We ran HSE06 + spin-orbit coupling on holes in Ba4PdO6 (R-3c) and found that its peak thermoelectric power factor per relaxation time at 300 K is 4.5 ×10¹⁰ W/(m K² s), its peak thermoelectric power factor per relaxation time at 600 K is 12 ×10¹⁰ W/(m K² s) and its peak thermoelectric power factor per relaxation time at 900 K is 19 ×10¹⁰ W/(m K² s).